| crystal | space group | theory | result |
|---|---|---|---|
| B$_2$NP | P3m1 | r2SCAN+D3(BJ) | volume per atom 10.0 A^3/atom |
| MoTaSe$_4$ | P2/m | rev-vdW-DF2 | lattice parameter a 5.865 angstrom; lattice parameter b 3.396 angstrom; unit-cell parameter c 6.341 angstrom; volumetric mass density 7.795 g/cm^3; mean nearest-neighbour distance 2.574 angstrom; lattice parameter β (conventional cell) 90.25 deg |